First-principles data

DFT-r2SCAN run on V₆CN₃ (No. 146) finished: elastic constant (C15) = 0.3 GPa